Computed values

With r²SCAN on r²SCAN+rVV10 geometries, we obtain for a free-standing (100) film of 6 cation layers cut from non-polar orthorhombic (Pbcn) ZrO2 (indexed on a 5.0 × 5.6 × 5.2 Å cell, with 2 H2O taken up on each face per 29 Å² cell) (remark: the same calculation in r2SCAN+rVV10 missed its lab check; the Pbcn crystal isn't quite a minimum) a γ_surf (mean of both faces, relative to the crystal and free H2O at 0 K) of -0.16 J m⁻² and an average adsorption energy E_ads per H2O molecule, referenced to the clean slab (negative if favourable) of -2.025 eV. Calculations on the 12-cation-layer unsupported (100) slab of polar Pmn2_1 HfO2 (3.4 x 5.1 x 3.8 Å reference cell for hkl, uncovered surfaces) with one-shot HSE06 on r²SCAN+rVV10 orbitals and geometries (remark: not checked against measurements) yield a γ_surf (mean of both faces) of 1.82 J m⁻², an E − E(bulk monoclinic P21/c) of 504.5 meV per cation and an energy of the parent bulk crystal relative to the bulk monoclinic (P21/c) phase of 136.2 meV per cation. Calculations on a free-standing Hf0.5Zr0.5O2 slab (parent phase: polar orthorhombic Pca21, orientation: (101), cation layers: 8) (c as the polar axis, Hf layers alternating with Zr layers, 37 Å² surface cell with 3 H2O added to each side and 1 H⁺ removed from the positive side and placed on the negative side) with r²SCAN on r²SCAN+rVV10 geometries (remark: not checked against measurements) yield a γ_surf (mean of both faces, relative to the crystal and free H2O at 0 K) of -0.15 J m⁻², an energy measured from the monoclinic (P21/c) bulk and a reservoir of free H2O at 0 K of 12.2 meV per cation, an energy of the parent bulk crystal relative to the bulk monoclinic (P21/c) phase of 54.6 meV per cation and a reaction energy ΔE_rxn for H2O uptake (per cell, bare-film reference, negative if downhill) of -9.641 eV. With PBEsol on r²SCAN+rVV10 geometries, we obtain for free-standing α-Al2O3 in the corundum structure (R-3c, (10-10) slab, thickness = 6 cation layers) (4.8 x 4.8 x 13.0 Å reference cell for hkl, uncovered surfaces) (remark: not checked against measurements) a γ_surf (mean of both faces) of 2.29 J m⁻², an energy relative to the bulk α (corundum, R-3c) phase of 733.4 meV per cation and a vacuum-level difference ΔE_vac between the two sides (absolute value) of 0.00 eV. With r²SCAN+rVV10, we obtain for a free-standing (001) film of 3 cation layers cut from brookite (Pbca) TiO2 (indexed on a 9.2 × 5.4 × 5.1 Å cell, bare) (remark: not checked against measurements; it may have no barrier to the lower form; only metastable) a γ_surf (mean of both faces) of 1.50 J m⁻², a ΔE above the lowest-energy configuration found for the same film of 86 meV per cation and a vacuum-level difference ΔE_vac between the two sides (absolute value) of 0.00 eV.